DFT results

rutile (TiO2), Fe_Ti, charge +1, spin 3/2, about C2v symmetry, nucleus: O with 1 Fe at 1.85 Å and 2 Ti at 1.98 to 2.07 Å, 1.85 Å from the atom with the most spin, mean of 4 alike; DD-PBE0 on HSE06 geometries (remark: this charge is never the stable one; the ground state is unsure); ¹⁷O A_iso -3.94 MHz; uniaxial hyperfine constant b of the oxygen-17 nucleus (A∥ = a + 2b) 5.27 MHz; electric quadrupole interaction constant eQV_zz/h of O-17 -5.33 MHz; Voronoi atomic spin population ρ 0.070 electrons
free-standing α-Al2O3(0001) slab (corundum, R-3c) with 8 cation layers, indexed on a 4.8 × 4.8 × 13.0 Å cell, with 2 HF taken up on each face per 20 Å² cell; r2SCAN+rVV10 (remark: not checked against measurements); longitudinal surface stress along the 4.75 Å edge of the surface cell (negative if compressive) -0.13 N/m; in-plane surface stress normal to the 4.75 Å lattice vector (positive = tensile) -1.14 N/m; magnitude of the surface shear stress along the 4.75 Å cell edge 0.88 N/m
elementary step CH3C* + * → CH2C* + H* on C54-TiSi2(111) with Si termination; harmonic transition-state theory on r2SCAN+rVV10//rev-vdW-DF2 (remark: the same calculation in rev-vdW-DF2 missed its lab check on barriers); lg(k_fwd/s⁻¹) at 200 °C 6.0; lg(k_fwd/s⁻¹) at 300 °C 7.1; lg(k_fwd/s⁻¹) at 400 °C 7.8; log₁₀(k_−1/s⁻¹), reverse step, per site with θ = 1 for each reacting adsorbate, T = 300 °C 9.0
Si(OH)3(CH3) + H3PO4 = Si(OH)2(CH3)(OP(O)(OH)2) + H2O (aqueous, forward reaction), undissociated molecules at 1 mol/L in pure water, no explicit solvent; PBE0-D3(BJ)/SMD//B3LYP-D4 (remark: checked against only a few measurements); change in Gibbs energy on reaction at 25 °C -0.5 kJ/mol
buckled-dimer p(2×2) phase of the clean (100) face of silicon, reaction B2H6 → B2H5* + H*, 1.18 nm² cell; optB88-vdW//r2SCAN+rVV10 (remark: r2SCAN+rVV10 missed its lab check on barriers; a lower path may exist; other bonds change too); activation energy Ea referenced to the adsorbed state 0.07 eV; ETS relative to the separated reactants -0.37 eV; greatest barrier out of a local minimum on the reaction path 0.50 eV
(3-dimethylaminopropyl)dimethylindium adsorbed on amorphous InGaZnO4 with 6.9 OH per nm², coverage 0.86 per nm², intact; r2SCAN+rVV10 (remark: partly dissociated, with a bond stretched by over 18%; one small patch, and a learned potential made the glass; the surface is metastable, as it has a lower form; a bond of the surface opens); E_def(surface) 1.29 eV; ΔE_def of the adsorbate 1.18 eV; interaction energy of the deformed adsorbate and surface -3.67 eV; Ec^nl contribution to E_ads -0.56 eV
the gas-phase dissociative electron attachment e⁻ + SiMe(OMe)3 → SiMe(OMe)2⁻ + OCH3; CCSD(T)//ωB97X-D3(BJ) (remark: not checked against measurements); reaction threshold energy from thermochemistry at 0 K 4.17 eV
amorphous indium gallium zinc oxide with an atomic ratio of In:Ga:Zn = 1:2:1, O atom (bonded to 1 In and 2 Zn; 2.78 Å from the defect) at an O vacancy holding one H (charge +1; as H on metal; the missing O was bonded to 1 Ga and 3 Zn; nearest metals Zn at 1.7 Å, Zn at 1.9 Å, Zn at 2.1 Å, Ga at 2.7 Å and In at 3.5 Å); r²SCAN (remark: not checked against measurements; a learned potential made the glass; without the cell's charged background, about 0.2 eV higher per unit of positive charge; with the core hole its sign may differ); initial-state contribution to the O 1s binding energy shift from the average over O atoms in the defect-free film -0.64 eV; initial-state O 1s core-level shift (CLS) from the same atom's binding energy in the pristine structure 0.09 eV
splitting of CH3N(C)CH* into co-products CH3NC* and CH* on the (0001) face of cobalt; RPBE//rev-vdW-DF2; energy barrier for the surface reaction from the adsorbed initial state 0.42 eV
Al–Cl pair (neutral atoms, isolated), lowest electronic state found, relative to the separate atoms; scalar-relativistic PBE0 (remark: not checked against measurements); interatomic potential at 0.9 Å 91.10 eV; interatomic potential at 1 Å 62.50 eV; interatomic potential at 1.1 Å 41.74 eV; interatomic potential at 1.2 Å 26.34 eV; interatomic potential at 1.3 Å 15.34 eV; interatomic potential at 1.4 Å 7.782 eV
the reaction CH2CO* → CH2* + CO* on Rh(211); rev-vdW-DF2 (remark: this method missed its lab check); energy barrier for the surface reaction from the adsorbed initial state 0.35 eV; apparent activation energy relative to the gas-phase reactant -1.75 eV
gaseous ZnEt(NHtBu), name: (tert-butylamido)(ethyl)zinc; B2GP-PLYP-D3(BJ)//ωB97X-D3(BJ) (remark: not checked against measurements); vertical ionization energy 7.80 eV; adiabatic ionization energy (AIE) 7.58 eV
the reaction SiHF2* → SiHF* + F* on Si-terminated CoSi2(111); RPBE//rev-vdW-DF2; energy barrier for the surface reaction from the adsorbed initial state 0.51 eV
OC(O)CC(O)CFO adsorbate on Cu(111); rev-vdW-DF2 (remark: some starts fell apart, so it may be short-lived); shortest O-Cu distance (adsorbate O, surface Cu) 1.99 Å; shortest C-Cu distance (adsorbate C, surface Cu) 1.99 Å; largest O-C bond length inside the adsorbate 1.37 Å; longest C-C bond length in the adsorbate 1.52 Å; length of the C–F bond in the adsorbed state 1.35 Å
α-quartz SiO2, S_O–F_i complex, charge -1, atom: S with 2 Si at 2.03 to 2.30 Å, part of the defect; r2SCAN ΔSCF (remark: such values missed their lab check, which had only other elements); ΔEB(S 2p) relative to S_O (q = 0) -2.21 eV; initial-state term of ΔEB(S 2p) (reference: S on the O site, defect charge 0) -2.08 eV; core-hole screening contribution to the S 2p binding-energy shift with respect to substitutional S_O with charge 0 -0.13 eV
Ca-doped polar orthorhombic Hf0.5Zr0.5O2 (Pca2₁) with Ca on 3.12% of cation sites and charge-compensating vacancies on 1.56% of O sites, (111) film at +2% biaxial strain, one quasi-random Zr16Hf15CaO63 cell; r²SCAN (remark: not checked against measurements); unit-cell parameter a 5.314 Å; b-axis lattice parameter 5.100 Å; c-axis lattice parameter 5.128 Å
MoSi2 (space group I4/mmm), C11b structure, in compression along [110], other stresses relaxed; r²SCAN; transverse strain ε_[001] under an applied compressive strain of 12% 3.6 %; transverse strain ε_[001] under an applied compressive strain of 14% 4.8 %
single Mn atom on a pristine graphene monolayer without a substrate, where it lands; r2SCAN+rVV10 (remark: the spin state depends on the k-mesh); Hirshfeld moment on Mn 5.47 Bohr magnetons; net magnetic moment (spin) 5 Bohr magnetons
wurtzite-structure ZnO (10-10) facet taken from the bare state to a surface loading of 17.9 H atoms per nm², 1.34 nm² cell; r2SCAN+rVV10 (remark: a rebuilt layer, which a real surface needn't reach; from a provisional projection); avg. ICOHP(Zn–O) before modification (intact back bonds, lifted surface Zn bound to 2 added H) -2.20 eV; mean ICOHP per surviving Zn–O back bond on the modified surface (lifted surface Zn bonded to 2 of the added H atoms) -2.09 eV
polar o-HfO2 with 6.25% of the cations replaced by Ce, (111) film at +3% biaxial strain, one quasi-random Hf30Ce2O64 cell, single domain, axis 1 the long one and 3 along the polarization as counted from fluorite; r2SCAN+rVV10 (remark: not checked against measurements; functionals disagree widely); d33,f (clamped film, out-of-plane) -0.75 pm/V
gas-phase reaction MoOF4 + cyclo[OSiH2OSiH2OSiH2] → MoO(OSiH2OSiH2OSiH2F)F3, second reactant: a molecular model of a siloxane ring of three Si; surface modeled: silica; ωB97X-D3(BJ) (remark: the new group bends back onto the metal, which a surface may not allow); Mo–F distance in the product (broken bond) 2.54 Å; Mayer's bond order for the ruptured molybdenum-fluorine bond in the reaction product 0.15; d(Mo–O) of the new bond in the product 1.84 Å; Mayer bond order of the new Mo-O bond in the product 0.98; d(Si–F) of the new bond in the product 1.64 Å; Mayer bond order of the new Si-F bond in the product 0.91
gas-phase dissociative ionization e⁻ + BCl2(dmae) → BCl2 + dmae⁺ (rearranged) + 2 e⁻, dmae: 2-dimethylaminoethoxo; PBE0-D3(BJ)//ωB97X-D3(BJ) (remark: not checked against measurements); reaction threshold energy from thermochemistry at 0 K 11.10 eV
OH/Ir(111) (methylcyclopentadienyl precoverage 1.9 nm⁻²), 1.61 nm² cell; RPBE//rev-vdW-DF2 (remark: the same calculation in rev-vdW-DF2 missed its lab check on clean surfaces); E_f (vs. H2O(g), H2(g)) 0.62 eV
amorphous In-Zn oxide (In:Zn = 2:1), O atom (bonded to 2 In and 1 Zn at 1.99 to 2.11 Å), defect-free, quenched sample 2; r²SCAN (remark: such values missed their lab check; a learned potential made the glass); oxygen-17 quadrupolar coupling C_Q 5.31 MHz; EFG tensor asymmetry 0.58